Na<sub>4</sub>NiU<sub>3</sub>N<sub>8</sub> (C2/m, No. 12) by r2SCAN + spin-orbit coupling → valence-band spin splitting Δ<sub>v</sub> 0.00 meV, linear-in-k valence-band spin-splitting parameter 0.00 eV Å, spin splitting of the conduction band 0.00 meV, coefficient α of the linear-in-k spin splitting in the conduction band 0.00 eV Å
Rb<sub>2</sub>AgAsCl<sub>6</sub> (Fm-3m, No. 225) by r2SCAN + spin-orbit coupling → valence-band spin splitting Δ<sub>v</sub> 0.00 meV, linear-in-k valence-band spin-splitting parameter 0.00 eV Å, spin splitting of the conduction band 0.00 meV, coefficient α of the linear-in-k spin splitting in the conduction band 0.00 eV Å
SrY<sub>2</sub>PtO<sub>5</sub> (P4/mbm, No. 127) by r2SCAN + spin-orbit coupling → valence-band spin splitting Δ<sub>v</sub> 0.00 meV, linear-in-k valence-band spin-splitting parameter 0.00 eV Å, spin splitting of the conduction band 0.00 meV, coefficient α of the linear-in-k spin splitting in the conduction band 0.00 eV Å
C10H11Cl2N3Pd (P-1) by r2SCAN + spin-orbit coupling → valence-band spin splitting Δ<sub>v</sub> 0.00 meV, linear-in-k valence-band spin-splitting parameter 0.00 eV Å, spin splitting of the conduction band 0.00 meV, coefficient α of the linear-in-k spin splitting in the conduction band 0.00 eV Å
Sr<sub>10</sub>Mg<sub>5</sub>WMo<sub>4</sub>O<sub>30</sub> (P-1, No. 2) by r2SCAN + spin-orbit coupling → valence-band spin splitting Δ<sub>v</sub> 0.00 meV, linear-in-k valence-band spin-splitting parameter 0.00 eV Å, spin splitting of the conduction band 0.00 meV, coefficient α of the linear-in-k spin splitting in the conduction band 0.00 eV Å
Y3O2(SeO3)2Cl (Pnma) by r2SCAN + spin-orbit coupling → valence-band spin splitting Δ<sub>v</sub> 0.00 meV, linear-in-k valence-band spin-splitting parameter 0.00 eV Å, spin splitting of the conduction band 0.00 meV, coefficient α of the linear-in-k spin splitting in the conduction band 0.00 eV Å
FrRb3S2 (P-4m2) by r2SCAN + spin-orbit coupling → valence-band spin splitting Δ<sub>v</sub> 15 meV, linear-in-k valence-band spin-splitting parameter 0.16 eV Å, spin splitting of the conduction band 0.00 meV
Fr<sub>2</sub>BaNb<sub>2</sub>O<sub>7</sub> (C2/m, No. 12) by r2SCAN + spin-orbit coupling → valence-band spin splitting Δ<sub>v</sub> 0.00 meV, linear-in-k valence-band spin-splitting parameter 0.00 eV Å, spin splitting of the conduction band 0.00 meV, coefficient α of the linear-in-k spin splitting in the conduction band 0.00 eV Å